Q: What does BLYP give for tetragonal NbAlC [P4/nmm, no. 129] (remark: doubtful: it includes the strain energy of another functional's geometry)?
A: The formation energy is -0.29 eV per atom.

Q: What does MACE-MPA-0 (machine-learned potential) give for rhombohedral Tl3AsSe3 [R3m, no. 160]?
A: The formation energy is -0.33 eV per atom.

Q: What does PET-OMAD-S (machine-learned potential) give for Mo3WPt8 [C2/m]?
A: The formation energy is -0.39 eV per atom.

Task: estimate the LAK result for hexagonal TiO2 [P63/mmc, no. 194] (remark: doubtful: it includes the strain energy of another functional's geometry).
Answer: formation energy -3.25 eV per atom
As measured, TiO2 (tetragonal) has a formation enthalpy of -945.4 kJ/mol (298 K).